{"formula": "Cr4BC", "sg": "No. 97", "xc": "WC", "remark": "doubtful: it includes the strain energy of another functional's geometry", "E_mix (ref. Cr2B and Cr2C, both I4/mcm) [meV/atom]": 1.598}